First-principles data

- orthorhombic AlGaLi<sub>2</sub>O<sub>4</sub> in #31: GGA-PBEsol calculated smallest direct gap 3.759 eV
- trigonal InO<sub>3</sub>Si in #162, -3% uniaxial deformation along [1-100]: r²SCAN calculated band gap 2.58 eV